[r2SCAN] Cl4I2K2Sn (#139): D_calc = 3.271 g cm⁻³, average nearest-neighbor distance = 2.821 Å, unit-cell parameter a = 7.420 Å, c = 10.93 Å, mean bond length between the K site and its 12 nearest neighbours = 3.765 Å
[HSE06] CGaHf2 (#160), at 8 GPa: ⟨vF⟩ = 7.548 10⁵ m/s
[r2SCAN] Ta2MoCrN4 (P-6m2): unit-cell parameter a = 2.843 Å, c = 11.30 Å, D_calc = 11.87 g cm⁻³, average nearest-neighbor distance = 2.133 Å
[r2SCAN] Br5ClGeRb2 (#107), +0.8% biaxial strain in the (001) plane: elastic strain energy = 0.192 meV atom⁻¹, direction-averaged in-plane stress σip (positive for tension) = 0.151 GPa